{"formula": "KY(TeO3)2", "sg": "Pnma", "xc": "r²SCAN", "mean K Bader volume [Å^3]": 20.2, "mean Y Bader volume [Å^3]": 12.5, "mean Te Bader volume [Å^3]": 20.9, "mean O Bader volume [Å^3]": 16.9}
{"formula": "monoclinic Pa2Br8Cl", "sg": "C2/m, #12", "xc": "r2SCAN+rVV10", "mean Pa Bader volume [Å^3]": 19.3, "mean Br Bader volume [Å^3]": 37.6, "mean Cl Bader volume [Å^3]": 29.7}
{"formula": "monoclinic LuYO3", "sg": "C2, #5", "xc": "r2SCAN shifted to the HSE06 gap", "direct absorption edge (α = 1 μm⁻¹) [eV]": 5.62, "calculated optical absorption onset relative to Eg [eV]": 0.05, "direct absorption edge (α = 10 μm⁻¹) [eV]": 6.53, "optical absorption coefficient for vertical transitions at a wavelength of 589 nm [per μm]": 0.00, "ideal PCE at 0.5 μm absorber thickness (direct transitions only) [%]": 0.0}
{"formula": "monoclinic K2ScNpSe4", "sg": "P2/m, #10", "xc": "HSE", "calculated electronic band gap [eV]": 1.2}
{"formula": "monoclinic Sc6ZnAl3", "sg": "P21/m, #11", "xc": "r²SCAN", "average partial charge on scandium by Bader partitioning [e]": 1.21, "average partial charge on zinc by Bader partitioning [e]": -1.95, "average partial charge on aluminum by Bader partitioning [e]": -1.78}
{"formula": "triclinic Na2Mg(SeO4)2·2H2O", "sg": "P-1, #2", "xc": "r2SCAN shifted to the HSE06 gap", "static index of refraction (electronic only)": 1.62, "ion-clamped dielectric constant": 2.64, "refractive index at 589 nm": 1.64, "birefringence in the long-wavelength limit": 0.037, "birefringence at a wavelength of 589 nm": 0.038, "Abbe coefficient": 59}
{"formula": "orthorhombic LuNiO3", "sg": "Imma, #74", "xc": "r2SCAN+U", "O 2p orbital occupancy per atom": 5.0, "O 2p-band center vs. EF (occupied states) [eV]": -3.38}
{"formula": "orthorhombic Sr2Rh2Al", "sg": "Immm, #71", "xc": "r²SCAN", "average volume per atom [Å³/atom]": 23}